Calculated properties

* bare a-Al₂O₃, C atom (in C4H12NSi; bonded to 3 H and Si; one of 2 alike) of reacted SiMe3(NMe2) (split into C4H12NSi (on Al and O) and CH3 (on Al)), adsorbate coverage of 0.90 per nm²: r2SCAN+rVV10 (remark: one small patch, and a learned potential made the glass; other products may be lower) r(C-H) 1.09 Å, r(C-Si) 1.85 Å, vertical position with respect to the top non-H surface atom prior to adsorption 1.5 Å
* aminated monoclinic HfO2(001), with 3.8 bridging NH2 and 3.8 bridging OH per nm², C atom (bonded to H and 2 O) of intact adsorbed HCOOH, coverage 0.95 per nm²: r2SCAN+rVV10 (remark: the surface is metastable, as it has a lower form; at best metastable, as a reacted form is lower) r(C-H) 1.09 Å, min. C-O bond distance 1.22 Å, maximum bond distance r_max(C–O) 1.30 Å, vertical position with respect to the top non-H surface atom prior to adsorption 1.8 Å
* Ir(111), with a quarter layer of O in fcc hollows (2×2), C atom (in C7H9; bonded to H and 2 C, and to Ir of the surface; one of 2 alike) of the adsorbed product of the step Ru(EtCp)2 → Ru(EtCp)* + EtCp*, coverage 0.98 per nm²: r2SCAN+rVV10 (remark: the product may have lower forms) r(C-H) 1.09 Å, d_min(C–C) 1.44 Å, d_max(C–C) 1.50 Å, r(C_ads–Ir_surf) 2.18 Å, vertical position with respect to the top non-H surface atom prior to adsorption 1.0 Å
* a-SiO₂ capped with 2.1 trimethylsiloxy and 2.1 OH groups per nm², C atom (in C6H10; bonded to 3 H and C; one of 2 alike) of reacted 3-hexyne (turned into C7H13 (with CH3 from the slab, on Si)), adsorbate coverage of 0.69 per nm²: r2SCAN+rVV10 (remark: one small patch, and a learned potential made the glass; the surface is metastable, as it has a lower form; other products may be lower) r(C-H) 1.09 Å, d(C–C) 1.53 Å, vertical position with respect to the top non-H surface atom prior to adsorption 0.8 Å